Simulation summary

1. InP (F-43m) with Mn on 3.12% of the In sites (6.1×10²⁰ cm⁻³), periodic array of neutral dopants, at the undoped r2SCAN+rVV10 lattice, site symmetry -43m, no spin-orbit coupling: LAK on r2SCAN geometries (remark: not checked against measurements) mean energy of the majority-spin Mn d level in the valence band above the valence band edge -0.19 eV, bottom of the majority-spin Mn d level in the valence band (above the valence band edge) -0.35 eV, manganese d band top in the valence band, majority spin, above the valence band edge -0.01 eV, majority-spin Mn d-level occupancy in the VB 93 %, share on Mn of the majority-spin Mn d level in the valence band 29 %